Computed values

[r2SCAN] RbPO3 [P21/c]: bulk modulus = 29 GPa
[HSE06] Ba2PbWO6 [Fm-3m, no. 225]: calculated band gap = 2.6 eV
[r2SCAN+rVV10] Bi2TaO5 [P2/c, no. 13]: density = 9.32 g/cm³, energy above competing phases = 40 meV/atom, cohesive energy = 5.56 eV/atom, states at Fermi level = 0.03 per eV per atom
[r2SCAN] Co3NiSn2 [P3, no. 143]: volume = 15 Å³ per atom
[r2SCAN] ordered In0.6Al0.4N [C2, no. 5]: magnetic moment = 0.0 μB per atom
[r2SCAN+rVV10] Mn3ZrS5 [P2/c, no. 13]: largest atomic moment = 4.29 μB, magnetisation = 0.00 T, lead of parallel spins over the best other order = -107 meV per magnetic atom
[r2SCAN] CaBi2TeSe3 [R3m, no. 160]: magnetic moment = 0.0 μB per atom
[r2SCAN] Zr2AgB3 [R3m]: shear modulus = 101.6 GPa, Young's modulus = 252 GPa
[r2SCAN+rVV10] Rh2Te6O15 [R-3], (11-20) surface (remark: perhaps lowered by a distortion): surface energy = 0.9 J/m²
[spin-polarised G₀W₀@HSE06 (with r2SCAN+U's spin-orbit coupling added)] K2LiTi5O12 [P1, no. 1], start: HSE06: band gap by G0W0 from HSE06 with spin-orbit coupling = 2.99 eV, splitting of the conduction edge between the spins by G0W0 from HSE06 with spin-orbit coupling = 2.38 eV, margin from the conduction edge up to the lowest empty d level by G0W0 from HSE06 with spin-orbit coupling = 2.40 eV
[r2SCAN] YTi3N5 [P6_3/mmc, no. 194]: magnetic moment = 0.0 μB per atom
[HSE06] tobermorite (Ca5Si6O17·5H2O) [Cm, no. 8]: calculated least direct gap = 6.23 eV
[r2SCAN] MnAl3Ge [P-1, no. 2], no spin: calculated band gap = 0.0 eV
[r2SCAN+U] bismuth manganese trioxide [P2_1/m, no. 11]: shear modulus = 43 GPa, Young's modulus = 110 GPa
[r2SCAN] ordered MgSe0.2S0.8 [I4/mmm, no. 139]: formation energy = -1.6 eV per atom
[r2SCAN] WNF [P3, no. 143]: density = 10.16 g/cm³, energy above competing phases = 24 meV/atom, cohesive energy = 5.96 eV/atom, states at Fermi level = 0.04 per eV per atom
[r2SCAN+rVV10] CuRu2OI6 [C2/m]: density = 6.09 g/cm³, energy above competing phases = 46 meV/atom, cohesive energy = 3.19 eV/atom, states at Fermi level = 0.53 per eV per atom
[r2SCAN+rVV10] VSI [P2_1/m, no. 11] (remark: the magnetic order is undecided): largest atomic moment = 1.74 μB, magnetisation = 0.30 T, lead of parallel spins over the best other order = 1 meV per magnetic atom
[r2SCAN+rVV10] PtGa2SiS6 [C2/m, no. 12]: density = 4.70 g/cm³, energy above competing phases = 63 meV/atom, cohesive energy = 4.22 eV/atom
[r2SCAN] Ni3Pd4Zn [P4/mmm, no. 123] (remark: the magnetic order is undecided): magnetic moment = 0.0 μB per atom
[r2SCAN] TiAu6 [I4/mmm, no. 139]: volume = 19 Å³ per atom
[HSEsol] (NO2)2Zr4(NO3)(PO4)2(OH)F10 [P1, no. 1]: volume = 18 Å³ per atom
[r2SCAN+rVV10] Co2NiCu3As3 [P2_1/m, no. 11]: density = 8.55 g/cm³, energy above competing phases = 43 meV/atom, cohesive energy = 4.19 eV/atom, states at Fermi level = 0.36 per eV per atom
[r2SCAN] Li4MgFe4Co2SiAs5 [Cmm2, no. 35]: calculated band gap = 0.0 eV
[r2SCAN] CuGaAl2O5 [P21/m]: density = 4.97 g/cm³, energy above competing phases = 17 meV/atom, cohesive energy = 5.62 eV/atom
[G₀W₀@r2SCAN (with r2SCAN's spin-orbit coupling added)] barium titanium trisulfide [Pnma, no. 62]: calculated least direct gap by G0W0 with spin-orbit coupling = 1.11 eV, calculated excess of the least direct gap over the band gap by G0W0 with spin-orbit coupling = 0.00 eV
[r2SCAN] Bi3InIr4O14 [R-3m, no. 166]: formation energy = -1.2 eV per atom
[r2SCAN+rVV10] germanium ditelluride [I-42d, no. 122]: volume = 34 Å³ per atom
[r2SCAN+U] CaFe8In4V2O24 [P-3m1]: magnetic moment = 0.0 μB per atom
[r2SCAN+rVV10] CuAuGeSe3 [P-1, no. 2]: density = 6.61 g/cm³, energy above competing phases = 72 meV/atom, cohesive energy = 3.52 eV/atom
[r2SCAN+U+rVV10] Ca3Co2O5Br2 [Imm2]: bulk modulus = 51 GPa
[PBEsol] Nb4Si [R-3, no. 148]: magnetic moment = 0.0 μB per atom